formula; case; theory; remark; ΔBE_initial(N 1s) vs. substrate peak [eV]
TiN(111) slab capped by a complete O plane in place of the next N plane, with one O–H bond per three capping O atoms; "N atom (in NH3, which has no bond to the surface; bonded to 3 H; accepting an H bond from O) of reacted NH2 (turned into NH3 (with H from the slab, with no bond to the surface)), θ = 1.08 nm⁻²"; r2SCAN ΔSCF on r2SCAN+rVV10 geometries; "its lab check passed, but had no case like this; an idealized termination; other products may be lower"; 0.58